## Hf3Se2, sheet
WC results
computed energy of the lowest unoccupied state relative to the highest occupied state: 0.000 eV

## SnPbSeTe (P2/m), neutral antisite tellurium on the tin sublattice (TeSn), 32-atom supercell, referenced to the pure elements
DFT-r2SCAN results
remark: doubtful
defect formation energy: 1.26 eV

## BaInSb (Pnma)
mBEEF results
remark: doubtful: it includes the strain energy of another functional's geometry
E_f: -0.86 eV atom⁻¹

## (11-20) NiRu surface (P3m1), 7.9 Å thick layer
PET-OMat-S (machine-learned potential) results
surface formation energy: 2.55 J/m²

## Zn3S2Se (Pm)
HSE12 results
computed largest E_g near the Fermi energy: 3.237 eV
computed energy of the lowest unoccupied state relative to the highest occupied state: 3.237 eV

## TmCo2B2C (I4/mmm), (100) surface, 3.5 Å film
DFT-PBEsol results
magnetization M: 0.34 μB per atom

## In6Au5CuCo3 (Cm), closely spaced dopants
DFT-HSE06 results
density of states within about 0.4 eV of the Fermi energy: 0.237 states/eV per atom
electron spin polarization in an energy window around E_F: -19.39 %
maximum site-projected spin moment: 2.009 Bohr magnetons

## MnGa2O4 (C2/m), (110) surface, 14.3 Å film
DFT-HSE06 results
remark: not the ground state
surface formation energy: 0.95 J/m²

## (010) GaAg2S3 surface (Cc), 17.9 Å thick layer
DFT-r2SCAN results
mean NN distance: 2.321 angstrom
extent of the slab's atomic coordinates along the surface normal: 16.69 angstrom
shortest interatomic contact: 2.183 angstrom

## (110) TaO2 surface (I41/a), 6.8 Å thick layer
SG4 results
E_vac − E_CBM: 3.71 eV

## (100) AlTaY surface (P4/nmm), 6.1 Å thick layer
vdW-DF results
vacuum work function: 2.93 eV

## Al4Au8Ca (C2/m), neutral interstitial aluminum (Al(i)), 26 atoms/cell
DFT-PBEsol results
density of states within about 0.4 eV of the Fermi energy: 0.297 states/eV per atom

## Ru2B3 (P63/mmc), Sc substituting for Ru, 1 in 16
DFT-PBEsol results
density of states within about 0.4 eV of the Fermi energy: 0.243 states/eV per atom

## TaHf2S3Se3, vanadium incorporated on the tantalum sublattice in a sheet, V doping level: 25%
DFT-PBEsol results
thickness between the outermost atoms: 3.089 angstrom
⟨d_NN⟩ (dopant site, 6-fold coordination): 2.514 angstrom
relative change in area per atom: 0.561 %

## SnZrS2Se2 (Cc)
DFT-r2SCAN results
lattice constant a: 10.59 angstrom
unit-cell parameter b: 10.94 angstrom
length of lattice vector c: 7.477 angstrom

## Ni2Pt4RuIrMo8 (Imm2)
DFT-PBEsol results
density of states within about 0.4 eV of the Fermi energy: 0.923 states/eV per atom
excess enthalpy over a mechanical mixture of Amm2 Mo4RuPt2Ni and Amm2 Mo4IrPt2Ni: 0.211 meV atom⁻¹

## Al6Ni2Pt3Co (C2/m), gallium incorporated on the aluminum sublattice (GaAl) (next to 2 Co, 2 Ni and 4 Pt), site fraction 1/12
BEEF-vdW results
remark: not the ground state
density of states within about 0.4 eV of the Fermi energy: 0.412 states/eV per atom
electron spin polarization in an energy window around E_F: -13.33 %
total spin moment per cell: 2.333 Bohr magnetons
maximum site-projected spin moment: 1.001 Bohr magnetons

## Al8NiZr2 (P4/mmm), neutral zirconium vacancy defect (VZr), 33-atom supercell, referenced to the pure elements
DFT-r2SCAN results
defect formation energy: 1.99 eV

## (110) Al5GaFe4 surface (P4/mmm), 4.1 Å thick layer
HSE12 results
remark: doubtful
vacuum work function: 4.37 eV

## Sn2LaBa3O9 (P-3m1), neutral oxygen vacancy defect (VO) (6-fold site), 30 atoms/cell
DFT-r2SCAN results
average outward displacement of the defect's nearest neighbors: 0.127 angstrom
greatest distance moved by any host atom: 0.493 angstrom

## CuPd14Ta (P4/mmm), neutral antisite copper on the palladium sublattice (CuPd) (site 5 of 5), 32 atoms/cell
TASK results
density of states within about 0.4 eV of the Fermi energy: 0.835 states/eV per atom

## CsCl-type AuTm (Pm-3m)
PBEsol+U results
density of states within about 0.2 eV of the Fermi energy: 3.970 states/eV per atom
mean Fermi speed: 1.121 10⁵ m/s
electron spin polarization in an energy window around E_F: -85.23 %
maximum site-projected spin moment: 1.441 Bohr magnetons

## Ga3NiIr4Y2 (C222), zinc incorporated on the gallium sublattice (ZnGa) (4-fold site), site fraction 1/9
DFT-HSE06 results
remark: doubtful: it includes the strain energy of another functional's geometry
substitutional energy: 0.93 eV

## InPtF6 (C2/m)
rev-vdW-DF2 results
mean atomic volume: 14.6 Å^3/atom